DFT results

## a-SiO$_{2}$ slab with 4.1 surface OH per nm², reaction CoCp(CO)2 → Co(C5H5)(CO)* + CO (CoCp(CO)2 = dicarbonyl(cyclopentadienyl)cobalt) at a full inhibitor layer of bis(dimethylamino)dimethylsilane (bound by SiMe2(NMe2)2 + H* → SiC4H12N* + C2H7N; 2.1 per nm²), less one molecule per cell,, 1.45 nm² cell, gas at 10 Pa
transition-state theory on r²SCAN+rVV10 results
remark: not checked against measurements; one patch of a glass that a learned potential made; the reference layer relaxed to a lower form; the slab has a lower form; with estimated vibrations
log10 of the site-normalized net reaction rate in s⁻¹ at 150 °C, with competing channels neglected: -18.7
log10 of the site-normalized net reaction rate in s⁻¹ at 250 °C, with competing channels neglected: -15.0
log10 of the site-normalized net reaction rate in s⁻¹ at 350 °C, with competing channels neglected: -12.6

## clean tungsten (110) surface, reaction [C3H5O]* + HfCl4 → Cl* + [C3H5O]HfCl3 at a full inhibitor layer of acetone (bound by acetone → C3H5O* + ½ H2; 4.7 per nm²), 1.48 nm² cell, gas at 10 Pa
transition-state theory on rev-vdW-DF2//r²SCAN+rVV10 results
remark: not checked against measurements; from a constrained structure, not a true saddle; the top may be a constrained point on the way into the layer; with estimated vibrations
log10 of the site-normalized net reaction rate in s⁻¹ at 150 °C, with competing channels neglected: 1.1
log10 of the site-normalized net reaction rate in s⁻¹ at 250 °C, with competing channels neglected: 0.7
log10 of the site-normalized net reaction rate in s⁻¹ at 350 °C, with competing channels neglected: 0.4

## a-HfO$_{2}$ slab with 6.7 surface OH per nm², reaction O-H* + LaCp3 → O-La(C5H5)2* + CpH (LaCp3 = tris(cyclopentadienyl)lanthanum) at a full inhibitor layer of (dimethylamino)trimethylsilane (bound by SiMe3(NMe2) + H* → SiC3H9* + C2H7N; 2.5 per nm²), 1.19 nm² cell, gas at 10 Pa
transition-state theory on optB88-vdW//r²SCAN+rVV10 results
remark: not checked against measurements; one patch of a glass that a learned potential made; with estimated vibrations
log10 of the site-normalized net reaction rate in s⁻¹ at 150 °C, with competing channels neglected: -12.1
log10 of the site-normalized net reaction rate in s⁻¹ at 250 °C, with competing channels neglected: -8.9
log10 of the site-normalized net reaction rate in s⁻¹ at 350 °C, with competing channels neglected: -7.8

## clean (100)-oriented TiN surface, reaction Ru(EtCp)2 → C14H17Ru* + H* (by C-H scission, on the surface's metal atoms; Ru(EtCp)2 = bis(ethylcyclopentadienyl)ruthenium) at a full inhibitor layer of diethyl sulfide (bound by Et2S → C2H5S* + C2H5*; 2.2 per nm²), less one molecule per cell,, 1.78 nm² cell, gas at 10 Pa
transition-state theory on optB88-vdW//r²SCAN+rVV10 results
remark: not checked against measurements; assumes that the H is carried off; no saddle was found; other bonds change too; the inhibitors move aside, over an unknown barrier; the products lie above the transition state; with estimated vibrations
log10 of the site-normalized net reaction rate in s⁻¹ at 150 °C, with competing channels neglected: -0.1
log10 of the site-normalized net reaction rate in s⁻¹ at 250 °C, with competing channels neglected: 0.3
log10 of the site-normalized net reaction rate in s⁻¹ at 350 °C, with competing channels neglected: 0.1

## clean copper (111) surface, reaction Ru(EtCp)2 → Ru(EtCp)* + EtCp* (Ru(EtCp)2 = bis(ethylcyclopentadienyl)ruthenium) at a full inhibitor layer of butyltrihydroxysilane (bound by Si(nBu)(OH)3 → SiC4H11O3* + ½ H2; 5.4 per nm²), 1.48 nm² cell, gas at 10 Pa
transition-state theory on rev-vdW-DF2//r²SCAN+rVV10 results
remark: not checked against measurements; a surface atom is drawn up, over an unknown barrier; from a constrained structure, not a true saddle; the final products' energy is unknown; the reference layer relaxed to a lower form; with estimated vibrations
log10 of the site-normalized net reaction rate in s⁻¹ at 150 °C, with competing channels neglected: -49.5
log10 of the site-normalized net reaction rate in s⁻¹ at 250 °C, with competing channels neglected: -40.1
log10 of the site-normalized net reaction rate in s⁻¹ at 350 °C, with competing channels neglected: -33.7